Se(10-10)/MnF2(100) heterojunction
functional: r²SCAN+rVV10 with HSE06 band edges
VBO (film − the substrate): 1.33 eV
CBO (film − the substrate): -1.92 eV

In(110)/KPrTe2(0001) interface, coincidence cell 3
functional: r²SCAN+rVV10
d_min (film–substrate): 3.13 angstrom
interface dipole Δ: 2.85 eV

Sb2Te3(0001)/RaF2(111) interface
functional: r²SCAN+rVV10
interfacial work of separation: 0.306 J/m2
d_min (film–substrate): 3.54 angstrom
interface dipole Δ: 0.313 eV

I41/amd BaCu2O2(101) on F-43m BN(110), fit 2
functional: r²SCAN+rVV10 with HSE06 band edges
VBO (film − the substrate): 3.57 eV
CBO (film − the substrate): 0.361 eV

Ag(111) on ZrO2(−111) (baddeleyite structure)
functional: r²SCAN+rVV10
interfacial spacing d: 2.07 angstrom

La10Si8O3(10-10)/Ta2C(01-11) interface
functional: r²SCAN+rVV10
interfacial work of separation: 2.49 J/m2
d_min (film–substrate): 2.21 angstrom
interfacial contact potential: -1.56 eV

tetragonal PbTiO3(100)/ScPtSb(100) interface
functional: r²SCAN+rVV10
interfacial work of separation: 1.42 J/m2
d_min (film–substrate): 2.04 angstrom
interface dipole Δ: -0.670 eV

Pm-3m ZrIr3(110) on F-43m AlP(110)
functional: r²SCAN+rVV10
d_min (film–substrate): 2.18 angstrom
interface dipole Δ: -0.00992 eV

MgSe2(110)/CuInSe2(101) interface
functional: r²SCAN+rVV10
interfacial work of separation: 0.784 J/m2
d_min (film–substrate): 2.57 angstrom
interface dipole Δ: -0.502 eV

YAlO3(001)/BaI2(100) interface, coincidence cell 3
functional: r²SCAN+rVV10
interfacial work of separation: 0.485 J/m2
d_min (film–substrate): 2.75 angstrom
interface dipole Δ: -0.397 eV

I4/mmm OsAl2(001) on Fm-3m NaF(100)
functional: r²SCAN+rVV10
interfacial work of separation: 1.10 J/m2
d_min (film–substrate): 2.08 angstrom
interface dipole Δ: 3.90 eV

Cu2HgSiTe4(001)/SnTe(100) heterojunction
functional: r²SCAN+rVV10 with HSE06 band edges
VBO (film − the substrate): -0.528 eV
CBO (film − the substrate): -0.0893 eV

SmRh(110)/Bi2MgO6(110) Schottky contact
functional: r²SCAN+rVV10 with HSE06 band edges
remark: this method failed a lab check: a barrier's change between two metals on one substrate; 4f levels left out
n-type barrier height: -1.14 eV
p-type barrier height: 2.21 eV

(100)-oriented ZnGa2O4 spinel surface
functional: r²SCAN
VBM depth below vacuum: 6.34 eV

K solute in Al at 600 K
functional: r²SCAN
ΔG_seg at grain boundaries: -1.77 eV
lowest site segregation energy ΔE_seg: -2.53 eV
excess volume per solute atom: 22.2 Å3

Fm-3m Pt(100) on I-43d Bi4Si3O12(100)
functional: r²SCAN+rVV10 with HSE06 band edges
remark: this method failed a lab check: a barrier's change between two metals on one substrate
n-type barrier height: 3.03 eV
p-type barrier height: 1.80 eV